Calculated properties

At the G0W0@ωB97X-D3(BJ)//ωB97X-D3(BJ) level, gaseous Ru(Me-amd) (name: (N,N'-dimethylacetamidinato)ruthenium) (remark: not checked against measurements; a ground state's spin is unsure) shows a binding energy of the occupied level numbered 7 from the HOMO, degenerate sets counted once of 8.6 eV, a binding energy of the occupied level numbered 8 from the HOMO, degenerate sets counted once of 9.2 eV, a binding energy of the occupied level numbered 9 from the HOMO, degenerate sets counted once of 9.7 eV, a binding energy of the occupied level numbered 10 from the HOMO, degenerate sets counted once of 10.0 eV, a binding energy of the occupied level numbered 11 from the HOMO, degenerate sets counted once of 10.5 eV and a binding energy of the occupied level numbered 12 from the HOMO, degenerate sets counted once of 11.1 eV. According to G0W0@ωB97X-D3(BJ)//ωB97X-D3(BJ), gaseous Cu(nacnac)(SMe2) (name: (dimethyl sulfide)(N,N'-dimethyl-2,4-pentanediiminato)copper) (remark: not checked against measurements) has a binding energy of the occupied level numbered 7 from the HOMO, degenerate sets counted once of 9.6 eV, a binding energy of the occupied level numbered 8 from the HOMO, degenerate sets counted once of 10.0 eV, a binding energy of the occupied level numbered 9 from the HOMO, degenerate sets counted once of 10.0 eV, a binding energy of the occupied level numbered 10 from the HOMO, degenerate sets counted once of 10.7 eV, a binding energy of the occupied level numbered 11 from the HOMO, degenerate sets counted once of 10.9 eV and a binding energy of the occupied level numbered 12 from the HOMO, degenerate sets counted once of 12.1 eV. According to G0W0@ωB97X-D3(BJ)//ωB97X-D3(BJ), gaseous MoHF (name: fluorohydridomolybdenum) (remark: not checked against measurements) has a binding energy of the occupied level numbered 7 from the HOMO, degenerate sets counted once of 14.6 eV, a binding energy of the occupied level numbered 8 from the HOMO, degenerate sets counted once of 15.0 eV and a binding energy of the occupied level numbered 9 from the HOMO, degenerate sets counted once of 34.7 eV. According to G0W0@ωB97X-D3(BJ)//ωB97X-D3(BJ), gaseous HNEtMe (name: ethylmethylamine) has a binding energy of the occupied level numbered 7 from the HOMO, degenerate sets counted once of 15.5 eV, a binding energy of the occupied level numbered 8 from the HOMO, degenerate sets counted once of 15.6 eV and a binding energy of the occupied level numbered 9 from the HOMO, degenerate sets counted once of 16.6 eV. According to G0W0@ωB97X-D3(BJ)//ωB97X-D3(BJ), gaseous InCl(NMe2) (name: chloro(dimethylamido)indium) (remark: not checked against measurements) has a binding energy of the occupied level numbered 7 from the HOMO, degenerate sets counted once of 14.0 eV, a binding energy of the occupied level numbered 8 from the HOMO, degenerate sets counted once of 14.5 eV, a binding energy of the occupied level numbered 9 from the HOMO, degenerate sets counted once of 14.9 eV, a binding energy of the occupied level numbered 10 from the HOMO, degenerate sets counted once of 15.9 eV, a binding energy of the occupied level numbered 11 from the HOMO, degenerate sets counted once of 16.1 eV and a binding energy of the occupied level numbered 12 from the HOMO, degenerate sets counted once of 16.3 eV. At the G0W0@ωB97X-D3(BJ)//ωB97X-D3(BJ) level, gaseous Zn(nPr) (name: propylzinc) (remark: not checked against measurements) shows a binding energy of the occupied level numbered 7 from the HOMO, degenerate sets counted once of 13.8 eV, a binding energy of the occupied level numbered 8 from the HOMO, degenerate sets counted once of 15.1 eV, a binding energy of the occupied level numbered 9 from the HOMO, degenerate sets counted once of 15.6 eV, a binding energy of the occupied level numbered 10 from the HOMO, degenerate sets counted once of 16.4 eV, a binding energy of the occupied level numbered 11 from the HOMO, degenerate sets counted once of 16.5 eV and a binding energy of the occupied level numbered 12 from the HOMO, degenerate sets counted once of 16.6 eV. According to G0W0@ωB97X-D3(BJ)//ωB97X-D3(BJ), gaseous BMe2(NHtBu) (name: (tert-butylamino)dimethylborane) has a binding energy of the occupied level numbered 7 from the HOMO, degenerate sets counted once of 13.8 eV, a binding energy of the occupied level numbered 8 from the HOMO, degenerate sets counted once of 13.8 eV, a binding energy of the occupied level numbered 9 from the HOMO, degenerate sets counted once of 14.3 eV, a binding energy of the occupied level numbered 10 from the HOMO, degenerate sets counted once of 15.1 eV, a binding energy of the occupied level numbered 11 from the HOMO, degenerate sets counted once of 15.4 eV and a binding energy of the occupied level numbered 12 from the HOMO, degenerate sets counted once of 16.2 eV. According to G0W0@ωB97X-D3(BJ)//ωB97X-D3(BJ), gaseous TaF4(SMe) (name: tetrafluoro(methanethiolato)tantalum) (remark: not checked against measurements) has a binding energy of the occupied level numbered 7 from the HOMO, degenerate sets counted once of 15.5 eV, a binding energy of the occupied level numbered 8 from the HOMO, degenerate sets counted once of 15.6 eV, a binding energy of the occupied level numbered 9 from the HOMO, degenerate sets counted once of 15.8 eV, a binding energy of the occupied level numbered 10 from the HOMO, degenerate sets counted once of 16.0 eV, a binding energy of the occupied level numbered 11 from the HOMO, degenerate sets counted once of 16.1 eV and a binding energy of the occupied level numbered 12 from the HOMO, degenerate sets counted once of 16.7 eV. At the G0W0@ωB97X-D3(BJ)//ωB97X-D3(BJ) level, gaseous HfCp2(OH)2 (name: bis(cyclopentadienyl)dihydroxohafnium) (remark: not checked against measurements) shows a binding energy of the occupied level numbered 7 from the HOMO, degenerate sets counted once of 13.2 eV, a binding energy of the occupied level numbered 8 from the HOMO, degenerate sets counted once of 13.8 eV, a binding energy of the occupied level numbered 9 from the HOMO, degenerate sets counted once of 15.2 eV, a binding energy of the occupied level numbered 10 from the HOMO, degenerate sets counted once of 15.3 eV, a binding energy of the occupied level numbered 11 from the HOMO, degenerate sets counted once of 17.6 eV and a binding energy of the occupied level numbered 12 from the HOMO, degenerate sets counted once of 18.1 eV. At the G0W0@ωB97X-D3(BJ)//ωB97X-D3(BJ) level, gaseous CrCp2 (name: bis(cyclopentadienyl)chromium) (remark: not checked against measurements) shows a binding energy of the occupied level numbered 7 from the HOMO, degenerate sets counted once of 9.3 eV, a binding energy of the occupied level numbered 8 from the HOMO, degenerate sets counted once of 12.4 eV, a binding energy of the occupied level numbered 9 from the HOMO, degenerate sets counted once of 13.0 eV, a binding energy of the occupied level numbered 10 from the HOMO, degenerate sets counted once of 13.6 eV, a binding energy of the occupied level numbered 11 from the HOMO, degenerate sets counted once of 13.7 eV and a binding energy of the occupied level numbered 12 from the HOMO, degenerate sets counted once of 17.4 eV. According to G0W0@ωB97X-D3(BJ)//ωB97X-D3(BJ), gaseous GeClI3 (name: chlorotriiodogermane) (remark: not checked against measurements) has a binding energy of the occupied level numbered 7 from the HOMO, degenerate sets counted once of 21.6 eV, a binding energy of the occupied level numbered 8 from the HOMO, degenerate sets counted once of 22.6 eV and a binding energy of the occupied level numbered 9 from the HOMO, degenerate sets counted once of 25.6 eV. According to G0W0@ωB97X-D3(BJ)//ωB97X-D3(BJ), gaseous nPrCOOH (name: butyric acid) has a binding energy of the occupied level numbered 7 from the HOMO, degenerate sets counted once of 14.9 eV, a binding energy of the occupied level numbered 8 from the HOMO, degenerate sets counted once of 15.3 eV, a binding energy of the occupied level numbered 9 from the HOMO, degenerate sets counted once of 16.5 eV, a binding energy of the occupied level numbered 10 from the HOMO, degenerate sets counted once of 16.9 eV, a binding energy of the occupied level numbered 11 from the HOMO, degenerate sets counted once of 17.2 eV and a binding energy of the occupied level numbered 12 from the HOMO, degenerate sets counted once of 19.4 eV.